{"formula": "IrCoGeSi", "sg": "No. 4", "xc": "GGA-PBE", "bulk modulus B [GPa]": 157}
{"formula": "wolframite InTaO4", "case": "neutral Ta_In defect, supercell size: 24 atoms", "xc": "GGA-PBEsol", "average outward breathing displacement of the defect's nearest neighbours [Å]": -0.128, "largest host-atom relaxation distance [Å]": 0.151}
{"formula": "Ta3Ge5Si", "sg": "No. 5", "case": "(001) surface, 6.8 Å thin film", "xc": "r²SCAN", "remark": "doubtful: it includes the strain energy of another functional's geometry", "surface energy per unit area [J m⁻²]": 1.88}
{"formula": "NiClI", "sg": "No. 160", "case": "isolated sheet, 2-layer-thick film", "xc": "optB88-vdW", "maximum local spin moment [μ_B]": 1.332}
{"formula": "layered hexagonal AlN", "sg": "No. 194", "case": "(0001) surface, 10.5 Å thin film", "xc": "HSE06@PBE", "ionization potential (IP) [eV]": 6.22, "measured": "AlN (P63mc): ionisation energy 9.5 eV (air-exposed epitaxial film, unchanged after sputter and anneal, synchrotron ARUPS)"}
{"formula": "Cu4Zn", "sg": "I4/m", "case": "Au substituting for Zn, 25% Au", "xc": "GGA-PBEsol", "density of electronic states g(E) within roughly 0.4 eV on either side of the Fermi level [states/eV per atom]": 0.274}
{"formula": "SrAuSi3", "sg": "No. 107", "xc": "GGA-PBE", "average volume per atom [Å³/atom]": 19.7}
{"formula": "CsSrBr2Cl", "sg": "No. 6", "xc": "PET-MAD-S 1.6 (machine-learned potential)", "enthalpy of formation [eV atom⁻¹]": -2.48}
{"formula": "YF3", "sg": "No. 62", "case": "(010) surface, 6.9 Å thin film", "xc": "PBE0@PBE", "E_vac − E_CBM [eV]": 1.21}
{"formula": "GePb3C3Sn", "sg": "P3m1", "case": "(11-20) surface, 9.9 Å film", "xc": "GGA-PBEsol", "average distance from each atom to its closest neighbor [Å]": 2.274, "distance between the top and bottom atomic planes of the slab [Å]": 9.473, "minimum atomic pair distance r_min [Å]": 2.075}
{"formula": "L12 LaPd3", "sg": "No. 221", "case": "neutral V_La defect, supercell size: 32 atoms", "xc": "SCAN", "remark": "doubtful", "density of electronic states g(E) within roughly 0.4 eV on either side of the Fermi level [states/eV per atom]": 0.425}
{"formula": "PbBi", "sg": "No. 123", "case": "(110) surface, 12.5 Å thin film", "xc": "r²SCAN+SOC", "surface energy per unit area [J m⁻²]": 0.29}
{"formula": "InGaAl4N6", "sg": "No. 8", "xc": "GGA-PBEsol", "excess enthalpy over a mechanical mixture of Cmc21 GaAl2N3 and Cmc21 InAl2N3 [meV atom⁻¹]": 9.390}
{"formula": "GaAl2P2As", "sg": "No. 156", "case": "(11-20) surface, 7.8 Å thin film", "xc": "r²SCAN", "E_vac − E_CBM [eV]": 4.23}
{"formula": "GeSiO4", "sg": "No. 4", "case": "(001) surface, 14.1 Å thin film", "xc": "GGA-PBEsol", "E_vac − E_CBM [eV]": 5.23}
{"formula": "HfTiSi4", "sg": "No. 22", "xc": "r²SCAN", "density of electronic states g(E) within roughly 0.2 eV on either side of the Fermi level [states/eV per atom]": 0.317}
{"formula": "SnHgS2", "sg": "R3m", "xc": "HSEsol", "computed Eg [eV]": 0.92}
{"formula": "InGaS3", "sg": "R3c", "case": "(11-20) surface, 12.7 Å film", "xc": "GGA-PBEsol", "E_vac − E_CBM [eV]": 5.18}
{"formula": "PdNb2S6", "sg": "No. 12", "case": "isolated sheet, 2-layer-thick film", "xc": "DFT-LDA", "WF [eV]": 5.91}
{"formula": "SnGe2SeTe2", "sg": "P3m1", "case": "S substituting for Se, 1 in 4", "xc": "HSEsol", "computed maximum bandgap in the neighbourhood of the Fermi energy [eV]": 0.438, "computed electronic gap between occupied and empty levels [eV]": 0.438}
{"formula": "CaC2-I", "case": "(110) surface, 13.5 Å thin film", "xc": "LAK", "computed direct band gap [eV]": 2.184}
{"formula": "Ge3SSeTe", "sg": "No. 156", "case": "(11-20) surface, 7.9 Å thin film", "xc": "r²SCAN", "remark": "doubtful: it includes the strain energy of another functional's geometry", "surface energy per unit area [J m⁻²]": 0.10}
{"formula": "Cu2InAlO4", "sg": "No. 164", "case": "(10-10) surface, 13.3 Å thin film", "xc": "r²SCAN+rVV10", "ionization potential (IP) [eV]": 4.88}
{"formula": "ZrCoBi", "sg": "F-43m", "case": "neutral Bi-on-Co antisite, 24-atom cell", "xc": "GGA-PBE", "remark": "doubtful", "net spin magnetisation per cell [μ_B]": 0.008}